Simulation summary

Within r2SCAN, an O atom (bonded to 2 Ga and 1 Zn; to 1 Ga and 2 Zn without the defect; 3.70 Å from the defect) at interstitial H (charge +1; as a hydroxyl; nearest metals Ga at 2.3 Å, Zn at 2.4 Å, Zn at 2.6 Å, In at 2.8 Å and In at 2.8 Å) in non-crystalline InGaZnO4 (remark: such values missed their lab check; a learned potential made the glass; includes a lasting rearrangement of the glass; the sign means little, as η is near 1) is found to have a quadrupole coupling C_Q of ¹⁷O of 4.54 MHz and a field-gradient asymmetry η of 0.90.